## K₂BiNbO₆ in No. 225, W at the Bi position (W_Bi), sublattice concentration 1/4
RPBE results
remark: doubtful
calculated largest Eg near the Fermi energy: 0.549 eV

## WMo2S4Se2 in Cm
PBE+D3(BJ) results
volume per atom: 18.1 Å³ per atom